Calculated properties

| Compound | Symmetry | Case | Method | Lowest zone-center optical phonon frequency (negative if imaginary) [cm⁻¹] |
|---|---|---|---|---|
| half-Heusler TiPdGe | - | - | SevenNet-0+D3(BJ) (machine-learned potential) | 178.4 |
| InGa2Al2P5 | Imm2, #44 | - | GFN1-xTB (tight binding) | 55.91 |
| CuAlSnSe4 | I-4, #82 | +1% biaxial strain in the (001) plane | HSE06 | 64.30 |
| Ta3In | Pm-3n, #223 | at 6 GPa | MACE-MPA-0 (machine-learned potential) | 24.62 |
| Si5CGe4 | R3m, #160 | -3% uniaxial strain along [0001], other dimensions held | PBEsol | 55.61 |
| PbTe2 | I4/mcm, #140 | - | GFN1-xTB (tight binding) | -54.41 |
| CdZn3O4 | P-4m2, #115 | - | MACE-MPA-0 (machine-learned potential) | 66.21 |
| Nb4Ta3Mo2 | P-3m1, #164 | - | PBEsol | 84.50 |